Simulation summary

At the AM05 level, strontium carbide (space group No. 12) (remark: doubtful: it includes the strain energy of another functional's geometry) shows a relative energy E_rel vs. the P-1 (form 1) polymorph of -6.290 meV atom⁻¹.